DFT results

Crystal; Space group; Functional; Result
Hf6C4P; Cmcm; r2SCAN; "number of electrons in occupied 5d states per Hf atom 2.9; number of electrons in occupied 2p states per C atom 3.4; carbon 2p band centre (filled states only, Fermi level at zero) -3.47 eV; number of electrons in occupied 3p states per P atom 3.8; phosphorus 3p band centre (filled states only, Fermi level at zero) -4.38 eV"
K3H2Br; P-3m1; HSE06; theoretical bandgap energy 4.79 eV